Computed values

Within PET-OMat-S+D3(BJ) (machine-learned potential), a 2D form of NiBr2 (nickel dibromide) [R-3m] (3 layers) is found to have a cleavage energy of 0.29 J/m2.

Within rSCAN, cubic strontium difluoride(111) [Fm-3m] (16.9 Å film) is found to have an ionization energy of 8.16 eV. Measurements on SrF2 (Fm-3m) find an ionisation energy of 10.96 eV (printed as work function, counted from valence band top).